DFT results

| crystal | space group | case | theory | remark | result |
|---|---|---|---|---|---|
| MoC | P-6m2 | dissolved Bi, rich limits set by the pure elements or spontaneous vacancies, ignoring other compounds | PBEsol on r2SCAN geometries | the same calculation in r2SCAN missed its lab check; this route is in doubt | equilibrium activation energy of diffusion by Mo vacancies, from its most stable site (Mo-rich) 8.66 eV; equilibrium activation energy of diffusion by Mo vacancies, from its most stable site (C-rich) 8.21 eV |
| Mo3Al | Pm-3n | dissolved Mn, rich limits set by the pure elements or spontaneous vacancies, ignoring other compounds | RPBE on r2SCAN geometries | the same calculation in r2SCAN missed its lab check; this route is in doubt | equilibrium activation energy of diffusion by Mo vacancies, from its most stable site (Mo-rich) 6.06 eV; equilibrium activation energy of diffusion by Mo vacancies, from its most stable site (Al-rich) 5.53 eV |